DFT results

compound & symmetry & system & functional & computed E_g [eV] & lab value \\
\hline
LaLuO3 & - & (11-20) film, about 8 Å thick (on the ordered crystal's own axes), with Y for the outermost La & PBE0@PBE & 4.92 & - \\
Al5In3P2As2Sb4 & #8 & - & PBEsol & 0.45 & - \\
Sn2Ge3 (tin germanide) & #12 & (100) surface plane, H-terminated 18.7 Å slab & PBEsol & 0.00 & - \\
WTiO4 (tungsten titanium oxide) & #44 & - & PBEsol & 0.00 & - \\
ZrPtGe & F-43m & - & r2SCAN & 1.40 & - \\
MgZnSSe & #156 & - & HSEsol & 2.85 & - \\
beta-MgCl2 & P-3m1 & sheet, 4 layers & HSE06@PBE & 7.03 & bulk MgCl2 (R-3m): band gap = 9.2 eV \\
rock-salt hafnium(IV) carbide & - & (001) surface plane, slab thickness = 11.5 Å & PBE & 0.00 & - \\
Si2CN4 & #41 & - & PBE0@PBE & 6.48 & - \\
SiGe & #4 & - & optB86b-vdW & 0.27 & Si0.5Ge0.5 (alloy, amorphous): optical gap = 1.45 eV (film, hydrogenated a-Si,Ge:H, about 50 at.% Ge, glow discharge, Tauc plot) \\
rutile titanium(IV) oxide & - & - & PBE & 1.88 & band gap = 3.0 eV (rutile, bulk) \\
TiTaGe2Si2 & #5 & (100) surface plane, slab thickness = 8.5 Å & r2SCAN & 0.00 & - \\